crystal  space group  system  method  result
Y2RhGa3  Cm  -  PBEsol  DOS within ~0.2 eV of EF 0.592 states/eV per atom; shear modulus (VRH average) 44.10 GPa; Young's modulus E in the Hill approximation 114.7 GPa; directionally averaged bare plasma frequency 3.779 eV; ρ × λ (directional average) 15.66 10⁻¹⁶ Ω m²; VRH Poisson's ratio 0.301
HfIrCu  Cmcm  -1.5% biaxial strain in the (010) plane  rVV10  DOS within ~0.2 eV of EF 0.528 states/eV per atom
Ta3TiC2Sn2  P3m1  -  TM  DOS within ~0.2 eV of EF 0.493 states/eV per atom
AgIr7  P4/mmm  -1.5% biaxial strain in the (110) plane  HSE12s+SOC  DOS within ~0.2 eV of EF 0.664 states/eV per atom; E_strain 11.02 meV atom⁻¹; mean in-plane normal stress in the tension-positive convention -8.565 GPa
Mg2LaCu2  I4/mmm  -  r2SCAN+SOC  DOS within ~0.2 eV of EF 0.633 states/eV per atom
Nb4AsP3  Pmm2  -  HSE06  DOS within ~0.2 eV of EF 0.098 states/eV per atom; shear modulus (VRH average) 113.5 GPa; Young's modulus E in the Hill approximation 286.7 GPa; VRH Poisson's ratio 0.263; aggregate compressional wave velocity VP 7.110 km s⁻¹; transverse acoustic velocity vT in polycrystalline form 4.033 km s⁻¹
Ta4AlW5  P4/mmm  -  optB88-vdW  DOS within ~0.2 eV of EF 0.717 states/eV per atom
Ta3MoN4  P-6m2  -  PBEsol  DOS within ~0.2 eV of EF 0.365 states/eV per atom; shear modulus (VRH average) 223.7 GPa; Young's modulus E in the Hill approximation 556.9 GPa; C11 660.1 GPa; C12 199.8 GPa; C13 189.2 GPa
ordered PbSn0.5Si0.5As2  I-4  on the lattice of Cd2SnSiAs4  BEEF-vdW  DOS within ~0.2 eV of EF 0.295 states/eV per atom
PtAg2Cu  Cmmm  -  MS-PBEl  DOS within ~0.2 eV of EF 0.338 states/eV per atom; ⟨vF⟩ 7.857 10⁵ m/s
B2 RuAl  -  -  rSCAN  DOS within ~0.2 eV of EF 0.765 states/eV per atom; ⟨vF⟩ 5.769 10⁵ m/s
Pd5Ag  P4/mmm  -  optPBE-vdW  DOS within ~0.2 eV of EF 1.742 states/eV per atom